Calculated properties

According to ωB97X-D3(BJ), the gas-phase insertion WH2Cp2 + SiHCl → WH(SiH2Cl)Cp2 has a q(W) (Hirshfeld, product) of 0.15 e and a q(Si) (Hirshfeld, product) of 0.14 e.